Simulation summary

| Compound | Symmetry | Method | Result |
|---|---|---|---|
| Ca2 Cl1 O4 V1 | Pbcm, no. 57 | r²SCAN | root mean square displacement (RMSD) of Ca along the crystallographic a axis at 298 K 0.096 angstrom; u_rms(Ca) along b at 298 K 0.084 angstrom; r.m.s. amplitude of thermal vibration of Ca along the c-axis at T = 298 K 0.101 angstrom; root mean square displacement (RMSD) of V along the crystallographic a axis at 298 K 0.072 angstrom; u_rms(V) along b at 298 K 0.071 angstrom; r.m.s. amplitude of thermal vibration of V along the c-axis at T = 298 K 0.074 angstrom |
| Ag1 Rb1 Se4 | P212121, no. 19 | r2SCAN+rVV10 | root mean square displacement (RMSD) of Rb along the crystallographic a axis at 298 K 0.171 angstrom; u_rms(Rb) along b at 298 K 0.182 angstrom; r.m.s. amplitude of thermal vibration of Rb along the c-axis at T = 298 K 0.157 angstrom; root mean square displacement (RMSD) of Ag along the crystallographic a axis at 298 K 0.135 angstrom; u_rms(Ag) along b at 298 K 0.174 angstrom; r.m.s. amplitude of thermal vibration of Ag along the c-axis at T = 298 K 0.188 angstrom |
| Lu6 O12 W1 | R-3, no. 148 | r²SCAN | r.m.s. amplitude of thermal vibration of Lu along the c-axis at T = 298 K 0.064 angstrom; rms displacement of Lu perpendicular to c at 298 K 0.068 angstrom; r.m.s. amplitude of thermal vibration of W along the c-axis at T = 298 K 0.056 angstrom; rms displacement of W perpendicular to c at 298 K 0.055 angstrom; r.m.s. amplitude of thermal vibration of O along the c-axis at T = 298 K 0.076 angstrom; rms displacement of O perpendicular to c at 298 K 0.081 angstrom |
| ferruccite (NaBF4) | Cmcm, no. 63 | r²SCAN | root mean square displacement (RMSD) of F along the crystallographic a axis at 298 K 0.168 angstrom; u_rms(F) along b at 298 K 0.148 angstrom; r.m.s. amplitude of thermal vibration of F along the c-axis at T = 298 K 0.166 angstrom |
| Dy2 O14 S2 Te2 Zn1 | P-1, no. 2 | r²SCAN | root mean square displacement (RMSD) of Dy along the crystallographic a axis at 298 K 0.081 angstrom; u_rms(Dy) along b at 298 K 0.077 angstrom; r.m.s. amplitude of thermal vibration of Dy along the c-axis at T = 298 K 0.078 angstrom; root mean square displacement (RMSD) of Zn along the crystallographic a axis at 298 K 0.085 angstrom; u_rms(Zn) along b at 298 K 0.099 angstrom; r.m.s. amplitude of thermal vibration of Zn along the c-axis at T = 298 K 0.089 angstrom |
| B2 Cd2 O5 | P-1, no. 2 | r²SCAN | root mean square displacement (RMSD) of Cd along the crystallographic a axis at 298 K 0.088 angstrom; u_rms(Cd) along b at 298 K 0.098 angstrom; r.m.s. amplitude of thermal vibration of Cd along the c-axis at T = 298 K 0.092 angstrom; root mean square displacement (RMSD) of B along the crystallographic a axis at 298 K 0.095 angstrom; u_rms(B) along b at 298 K 0.085 angstrom; r.m.s. amplitude of thermal vibration of B along the c-axis at T = 298 K 0.089 angstrom |
| Ba2 Cu1 O1 P1 | P21/m, no. 11 | r²SCAN | root mean square displacement (RMSD) of Ba along the crystallographic a axis at 298 K 0.101 angstrom; u_rms(Ba) along b at 298 K 0.099 angstrom; r.m.s. amplitude of thermal vibration of Ba along the c-axis at T = 298 K 0.100 angstrom; root mean square displacement (RMSD) of Cu along the crystallographic a axis at 298 K 0.107 angstrom; u_rms(Cu) along b at 298 K 0.095 angstrom; r.m.s. amplitude of thermal vibration of Cu along the c-axis at T = 298 K 0.100 angstrom |
| Li2 O6 Sn1 Te1 | Pnn2, no. 34 | r²SCAN | root mean square displacement (RMSD) of Te along the crystallographic a axis at 298 K 0.064 angstrom; u_rms(Te) along b at 298 K 0.053 angstrom; r.m.s. amplitude of thermal vibration of Te along the c-axis at T = 298 K 0.055 angstrom; root mean square displacement (RMSD) of O along the crystallographic a axis at 298 K 0.086 angstrom; u_rms(O) along b at 298 K 0.075 angstrom; r.m.s. amplitude of thermal vibration of O along the c-axis at T = 298 K 0.083 angstrom |
| Ba3 In1 O6 Rh1 | R-3c, no. 167 | r²SCAN | r.m.s. amplitude of thermal vibration of O along the c-axis at T = 298 K 0.082 angstrom; rms displacement of O perpendicular to c at 298 K 0.086 angstrom |
| Bi6 Se10 Sn1 | R-3m, no. 166 | r2SCAN+rVV10 | r.m.s. amplitude of thermal vibration of Bi along the c-axis at T = 298 K 0.131 angstrom; rms displacement of Bi perpendicular to c at 298 K 0.103 angstrom; r.m.s. amplitude of thermal vibration of Sn along the c-axis at T = 298 K 0.138 angstrom; rms displacement of Sn perpendicular to c at 298 K 0.111 angstrom; r.m.s. amplitude of thermal vibration of Se along the c-axis at T = 298 K 0.117 angstrom; rms displacement of Se perpendicular to c at 298 K 0.099 angstrom |
| leonardsenite (MgAlF5·2H2O) | - | r²SCAN | root mean square displacement (RMSD) of Mg along the crystallographic a axis at 298 K 0.077 angstrom; u_rms(Mg) along b at 298 K 0.084 angstrom; r.m.s. amplitude of thermal vibration of Mg along the c-axis at T = 298 K 0.092 angstrom; root mean square displacement (RMSD) of Al along the crystallographic a axis at 298 K 0.065 angstrom; u_rms(Al) along b at 298 K 0.069 angstrom; r.m.s. amplitude of thermal vibration of Al along the c-axis at T = 298 K 0.078 angstrom |
| monoclinic LaSc3(BO3)4 | C2/c, no. 15 | r²SCAN | root mean square displacement (RMSD) of B along the crystallographic a axis at 298 K 0.077 angstrom; u_rms(B) along b at 298 K 0.070 angstrom; r.m.s. amplitude of thermal vibration of B along the c-axis at T = 298 K 0.080 angstrom; root mean square displacement (RMSD) of O along the crystallographic a axis at 298 K 0.096 angstrom; u_rms(O) along b at 298 K 0.088 angstrom; r.m.s. amplitude of thermal vibration of O along the c-axis at T = 298 K 0.099 angstrom |
| Li2 O5 Si2 | Pbcn, no. 60 | r²SCAN | root mean square displacement (RMSD) of Li along the crystallographic a axis at 298 K 0.100 angstrom; u_rms(Li) along b at 298 K 0.110 angstrom; r.m.s. amplitude of thermal vibration of Li along the c-axis at T = 298 K 0.109 angstrom; root mean square displacement (RMSD) of Si along the crystallographic a axis at 298 K 0.073 angstrom; u_rms(Si) along b at 298 K 0.066 angstrom; r.m.s. amplitude of thermal vibration of Si along the c-axis at T = 298 K 0.070 angstrom |
| LiAuI4 | P21/c | r2SCAN+rVV10 | root mean square displacement (RMSD) of I along the crystallographic a axis at 298 K 0.146 angstrom; u_rms(I) along b at 298 K 0.164 angstrom; r.m.s. amplitude of thermal vibration of I along the c-axis at T = 298 K 0.150 angstrom |
| As1 Li2 Na1 O4 | Pmn21, no. 31 | r²SCAN | root mean square displacement (RMSD) of As along the crystallographic a axis at 298 K 0.072 angstrom; u_rms(As) along b at 298 K 0.083 angstrom; r.m.s. amplitude of thermal vibration of As along the c-axis at T = 298 K 0.079 angstrom; root mean square displacement (RMSD) of O along the crystallographic a axis at 298 K 0.092 angstrom; u_rms(O) along b at 298 K 0.106 angstrom; r.m.s. amplitude of thermal vibration of O along the c-axis at T = 298 K 0.101 angstrom |
| Ca1 Co1 F7 Sr1 | Pnma, no. 62 | r2SCAN+U | root mean square displacement (RMSD) of Co along the crystallographic a axis at 298 K 0.090 angstrom; u_rms(Co) along b at 298 K 0.084 angstrom; r.m.s. amplitude of thermal vibration of Co along the c-axis at T = 298 K 0.079 angstrom; root mean square displacement (RMSD) of F along the crystallographic a axis at 298 K 0.144 angstrom; u_rms(F) along b at 298 K 0.130 angstrom; r.m.s. amplitude of thermal vibration of F along the c-axis at T = 298 K 0.125 angstrom |